| Crystal | Case | Method | Shortest intermolecular Ga···C distance [Å] |
|---|---|---|---|
| solid Ga2(C7H16NO2)2(Me)4 (C7H16NO2 has SMILES COCCNCC(C)(C)[O-]) | molecular crystal, space group P-1, 2 formula units per primitive cell, hypothetical packing copied from the Al analogue | rev-vdW-DF2 | 4.13 |